third transition state in the aqueous cleavage of the Ge-Ge bond of GeH(GeH3)(OH)-GeH3 (a cluster model of germanium) by F⁻ with NH4⁺, 3 further explicit waters, etchant at 1 mol/L, its parts already together, direct path with no adduct; at this point: H transfer
functional: B3LYP-D4/C-PCM
distance between the central Ge and the leaving Ge: 4.193 Å
imaginary frequency magnitude: 1314 cm-1

first intermediate in the aqueous cleavage of the Ge-Ge bond of Ge(GeH3)(OH)2-GeH3 (a cluster model of germanium) by OH⁻, 4 further explicit waters, etchant at 1 mol/L, associative path; at this point: adduct
functional: B3LYP-D4/C-PCM
distance between the central Ge and the leaving Ge: 2.450 Å